Within DFT-PBEsol, Mg3CoAu2 intermetallic (space group P4/mmm) is found to have a V/N of 15.9 Å3/atom.
A neutral Pt_Sc center (11-fold site) in Sc6PtTe2 (scandium platinum telluride) (space group P31m) (27-atom host supercell, chemical potentials taken from the elemental phases) was studied in DFT-HSE06 (remark: doubtful: it includes the strain energy of another functional's geometry), where its defect formation energy equals -0.52 eV.
LaZrSi (lanthanum zirconium silicide) (space group P4/nmm) was studied in DFT-r2SCAN, where its V/N equals 25.1 Å3/atom.
Within DFT-PBEsol, K5CsH4F2 (space group C2/m) is found to have a static relative permittivity of 8.4.
Y3Au2Zn intermetallic (space group P4/mmm) was studied in DFT-r2SCAN, where its lattice constant a equals 3.575 Å, its c lattice constant equals 10.74 Å, its mass density equals 8.781 g/cm3, its average nearest-neighbor distance equals 3.084 Å and its shortest interatomic contact equals 3.070 Å.
An Al_Pb center (site 1 of 2) in MgPb2SnTe4 (magnesium lead tin telluride) (space group P2/m) (1/8 substitution) was studied in DFT-PBEsol, where its calculated highest occupied to lowest unoccupied eigenvalue gap equals 0.000 eV.
Within DFT-r2SCAN, Co2P2O7 (010) (space group P2_1/c) (film thickness 4.8 Å) (remark: not the ground state) is found to have a largest local spin magnetic moment μ_spin of 2.612 μB.
Co11IrPd12 intermetallic (space group P3m1) was studied in DFT-HSE06 (remark: doubtful: the cells may be in different spin or electronic states, so their differences needn't come from the stated change), where its DOS within ~0.4 eV of EF equals 0.326 states/eV per atom, its spin polarisation near the Fermi level equals -30.07 % and its largest local spin magnetic moment μ_spin equals 2.393 μB.
Within DFT-r2SCAN, TiV3O8 (space group C222) is found to have a formation energy per atom of -2.79 eV/atom.
Zn4S3Te (space group R3m) was studied in DFT-PBEsol, where its calculated highest occupied to lowest unoccupied eigenvalue gap equals 0.153 eV and its calculated maximum gap around the Fermi energy equals 0.281 eV.
The (110) surface of RuPtZnAl (space group F-43m) (17.0 Å film) was studied in PET-MAD-S 1.6 (machine-learned potential), where its surface energy σ equals 1.99 J m⁻².
The (100) surface of CaGa4 intermetallic (space group I4/mmm) (film thickness 10.8 Å) was studied in DFT-r2SCAN (remark: doubtful), where its DOS within ~0.2 eV of EF equals 0.338 states/eV per atom.
Within r2SCAN+rVV10, a neutral Li_i center in MoTiTe4 (molybdenum titanium telluride) (space group P-6m2) (24-atom host supercell, chemical potentials taken from the elemental phases) is found to have a defect formation energy of -1.25 eV.
Within DFT-PBEsol, Y substituting for Sr in Ba2SrCa (space group P4/mmm) (1 in 8) is found to have a substitution energy E_sub of 0.65 eV.
Within vdW-DF, Ga substituting for Sn in Fe2MnSnN (space group P4/mmm) (25% Ga) (remark: doubtful) is found to have a DOS within ~0.4 eV of EF of 1.022 states/eV per atom, a spin polarisation near the Fermi level of -28.44 % and a total magnetic moment per cell of 11.97 μB.
Within PBEsol+DMFT, Sn substituting for As in SrFeRhAs2 (space group I-4m2) (25% Sn) is found to have a maximum long-time d-shell magnetic moment in the paramagnetic phase of 0.642 μB and a max. instantaneous d moment of 1.915 μB.
MoWSiGe3 (010) (space group Cm) (film thickness 6.5 Å) was studied in DFT-r2SCAN, where its DOS within ~0.2 eV of EF equals 0.697 states/eV per atom.
BaPbTa15O32 (space group R3) was studied in DFT-r2SCAN, where its formation energy per atom equals -2.91 eV/atom.
Within DFT (LDA), a freestanding sheet of Zr2SSeTe2 (space group Pm) (4-layer-thick film) is found to have a work function φ of 5.10 eV.
Within rVV10, a neutral Te vacancy (next to 3 Zr) in Zr3TaTe8 (space group R-3m) (24-atom cell, from the pure elements) is found to have a defect formation energy of 2.95 eV.
A neutral P_S center (site 2 of 3) in a sheet of AgP2VS6 (supercell of 20 atoms) was studied in DFT-PBEsol (remark: not the ground state; doubtful: a label or description may not fit the structure that was computed), where its mean outward NN displacement Δr around the defect equals 0.101 Å.
Within DFT-HSE06, Hf4GeSi (101) (space group P4/mcc) (film thickness 4.1 Å) is found to have a DOS within ~0.2 eV of EF of 0.700 states/eV per atom.
A (010) film of AgCo2NiF8 (about 10 Å thick (on the ordered crystal's own axes), with Br for the outermost F) was studied in DFT-HSE06, where its calculated band gap equals 0.00 eV.
Within r2SCAN+SOC, the (100) surface of SrPd2Sb (strontium palladium antimonide) (space group Pnma) (film thickness 7.8 Å) is found to have a work function φ of 4.24 eV.